First-principles data

| Compound | Theory | Remark | log10 of the forward rate coefficient in s⁻¹ per surface site at 200 °C, for unit coverages of the reactants | log10 of the forward rate coefficient in s⁻¹ per surface site at 300 °C, for unit coverages of the reactants | log10 of the forward rate coefficient in s⁻¹ per surface site at 400 °C, for unit coverages of the reactants |
|---|---|---|---|---|---|
| reaction Mo(CH₃)I₃* + H* → MoI₃* + CH₄* on the Mo(110) surface | harmonic transition-state theory on RPBE//rev-vdW-DF2 | the path may rise further; only an estimate, as no saddle converged | 5.1 | 6.6 | 7.6 |